DFT results

| Compound | Symmetry | Case | Theory | Remark | Result |
|---|---|---|---|---|---|
| monoclinic V2Ti3C5 | C2/m | - | r2SCAN meta-GGA | - | N(E) within ~0.4 eV of E_F 0.338 states/eV per atom |
| monoclinic Zn2GeSiN4 | Pm | neutral Ge_{Zn} defect (4-fold site), calculated in a cell of 32 atoms | r2SCAN meta-GGA | - | calculated largest energy gap near the Fermi level 0.637 eV; calculated energy gap between occupied and unoccupied states 0.499 eV |
| GaTi2N MAX phase | - | In_{Ti} defect, x_In = 2.78% | r2SCAN meta-GGA | - | N(E) within ~0.4 eV of E_F 0.417 states/eV per atom |
| In2S | R-3m | neutral In vacancy (3-fold site), 24-atom cell | DFT-LDA | - | N(E) within ~0.4 eV of E_F 0.328 states/eV per atom |
| monoclinic AlGa3In3Sb7 | Cm | neutral In_{i} defect, calculated in a cell of 42 atoms | HSE06 hybrid DFT | - | calculated energy gap between occupied and unoccupied states 0.000 eV |
| cubic InSc3S | Pm-3m | neutral In_{S} defect, pure-element reservoirs, 40-atom supercell | MACE-MPA-0 (machine-learned potential) | - | ΔE_f 7.22 eV |
| RuAl2 | Fddd | Te substituting for Ru, 1 in 8 | HSE06 hybrid DFT | doubtful: it includes the strain energy of another functional's geometry | substitution energy 6.99 eV |
| hexagonal Zn3Mg4 | P6/mmm | neutral V_{Zn} defect, calculated in a cell of 42 atoms | HSE06 hybrid DFT | - | N(E) within ~0.4 eV of E_F 0.289 states/eV per atom |